We ran r²SCAN+rVV10 on a wurtzite-type Al0.86Sc0.14N(0001) capacitor with V-terminated VN(111) electrodes at zero bias (8 cation layers thick, ordered alloy with zigzag minority-cation chains, rock-salt VN strained to match the film, abrupt single-domain model, interface with the polarization pointing toward it) (remark: not checked against measurements) and found that its 2D density of N(film)···V(electrode) close contacts is 1.6 per nm², its minimum distance between N in the film and V in the electrode is 2.56 angstrom, its average N(film)–V(electrode) contact distance is 2.56 angstrom, its 2D density of Al(film)···V(electrode) close contacts is 23.0 per nm², its minimum distance between Al in the film and V in the electrode is 2.66 angstrom and its average Al(film)–V(electrode) contact distance is 2.91 angstrom.